Task: estimate the DFT-HSE06 result for the trigonal InCdTiCl6(11-20) surface (space group P312) (13.2 Å film).
Answer: mean nearest-neighbour (NN) spacing 2.474 angstrom, slab thickness between the outermost nuclei 13.07 angstrom and shortest interatomic distance d_min 2.210 angstrom

Q: What does DFT-r2SCAN give for a (0 1 0)-oriented surface of rhodium sesquioxide(II) (7.7 Å film)?
A: The mean nearest-neighbour (NN) spacing is 1.976 angstrom, the slab thickness between the outermost nuclei is 7.043 angstrom and the shortest interatomic distance d_min is 1.864 angstrom.

Q: What does HSE06+D3 give for a free-standing 2D crystal of monoclinic CaCdI4 (space group C2/m) (1 layer)?
A: The mean nearest-neighbour (NN) spacing is 3.045 angstrom, the thickness t measured between outermost atomic centres is 3.545 angstrom, the a-axis lattice constant is 4.380 angstrom and the lattice parameter b is 7.618 angstrom.

Q: What does DFT-r2SCAN give for the (110) surface of RuCo4Ni (space group Amm2) (5.3 Å film)?
A: The mean nearest-neighbour (NN) spacing is 2.369 angstrom, the slab thickness between the outermost nuclei is 4.396 angstrom and the shortest interatomic distance d_min is 2.296 angstrom.